First-principles data

Zn substituting for Ga in Sc4PdAu2Ga [R-3m] (1 in 4) was studied in DFT-LDA (remark: doubtful: it includes the strain energy of another functional's geometry), where its substitution energy equals 0.56 eV.
Within DFT (r2SCAN), an Al substitutional on As (Al(As)) in Sc4AsTe3 [Cmmm] (on 1 of 4 sublattice sites) is found to have a substitution energy of 2.87 eV.
Within hybrid DFT (HSE06), a Se substitutional on Nb (Se(Nb)) in rhombohedral LN [R3c] (on 1 of 8 sublattice sites) is found to have a substitution energy of 9.08 eV.
Ir substituting for Rh in Sc3Rh2In3 [P-62m] (1 in 6) was studied in r2SCAN+SOC, where its substitution energy equals 0.00 eV.
Within HSE06+D3(BJ), a S substitutional on Se (S(Se)) in Sb2Se2Te [R-3m] (on 1 of 14 sublattice sites) (remark: doubtful: it includes the strain energy of another functional's geometry) is found to have a substitution energy of 0.02 eV.
A vanadium substitutional on Pt in fluorite-type PtSn2 (on 1 of 8 sublattice sites) was studied in SevenNet-0 (machine-learned potential), where its substitution energy equals 1.28 eV.
Within DFT (r2SCAN), a Hg substitutional on Au (Hg(Au)) in Zr2PdAu [P4/mmm] (on 1 of 8 sublattice sites) is found to have a substitution energy of 0.72 eV.
Cr substituting for Mn (3-fold site) in Mn3ZnC2 [P63/mmc] (1 in 24) was studied in DFT (PBEsol), where its substitution energy equals 0.23 eV.
Within PET-OMat-S (machine-learned potential), a Cd substitutional on In (Cd(In)) in In2GaAs2Sb [I-4m2] (on 1 of 10 sublattice sites) is found to have a substitution energy of 0.35 eV.
Within DFT (PBEsol), Ir substituting for Cr in TaCr2 [Fd-3m] (1 in 16) is found to have a substitution energy of -0.57 eV.
A Co substitutional on Ir (Co(Ir)) in Ba2Ir3O9 [I23] (on 1 of 6 sublattice sites) was studied in DFT-LDA (remark: doubtful: it includes the strain energy of another functional's geometry), where its substitution energy equals -0.03 eV.
Within DFT (r2SCAN), Ru substituting for Ge in Sr2GeO4 [P21/c] (1 in 4) is found to have a substitution energy of 4.19 eV.
Within PET-OMat-S (machine-learned potential), an I substitutional on Br (I(Br)) (site 1 of 8) in RbBr4 [P1] (on 1 of 24 sublattice sites) is found to have a substitution energy of 0.26 eV.
Cu substituting for Co in CoAgAl2 [I-4m2] (1 in 9) was studied in DFT (r2SCAN) (remark: doubtful: it includes the strain energy of another functional's geometry), where its substitution energy equals -0.07 eV.
A Li substitutional on Au (Li(Au)) (next to 9 Au and 3 Cu) in Au5Cu [P-62m] (on 1 of 30 sublattice sites) was studied in hybrid DFT (HSE06), where its substitution energy equals -1.13 eV.
An Ir substitutional on vanadium (Ir(V)) in scandium vanadate [C2/c] (on 1 of 4 sublattice sites) was studied in vdW-DF (remark: doubtful: it includes the strain energy of another functional's geometry), where its substitution energy equals 7.52 eV.
Within HSE06+D3(BJ), a Cl substitutional on S (Cl(S)) (3-fold site) in Sb2S2Se [C2/m] (on 1 of 12 sublattice sites) (remark: doubtful: it includes the strain energy of another functional's geometry) is found to have a substitution energy of 0.57 eV.
A Ge substitutional on Ga (Ge(Ga)) in TiPt2Ga [Pmmn] (on 1 of 8 sublattice sites) was studied in hybrid DFT (HSE06), where its substitution energy equals 0.74 eV.
A Zn substitutional on Ga (Zn(Ga)) (5-fold site) in LaIrPtGa2 [Cmme] (on 1 of 12 sublattice sites) was studied in PET-MAD-S 1.6 (machine-learned potential), where its substitution energy equals 0.86 eV.
Within optB88-vdW, a Sn substitutional on In (Sn(In)) (site 1 of 3) in In3GaAl3P7 [R3m] (on 1 of 9 sublattice sites) (remark: doubtful: it includes the strain energy of another functional's geometry) is found to have a substitution energy of 1.21 eV.
A Hf substitutional on Ti (Hf(Ti)) in Ti2SiAs3 [P-4m2] (on 1 of 8 sublattice sites) was studied in DFT (r2SCAN), where its substitution energy equals -0.21 eV.
Within DFT (PBEsol), an In substitutional on Ge (In(Ge)) in RbGeFBr2 [P2_1/m] (on 1 of 6 sublattice sites) is found to have a substitution energy of 0.44 eV.
Within PET-OMat-S (machine-learned potential), Cd substituting for Al (site 2 of 2) in In3Al2As2Sb3 [Cm] (1 in 6) is found to have a substitution energy of 0.15 eV.
Ga substituting for Zn (site 2 of 3) in Sr2Zn4In3Ge [C222] (1 in 12) was studied in PET-OMat-S (machine-learned potential), where its substitution energy equals -0.20 eV.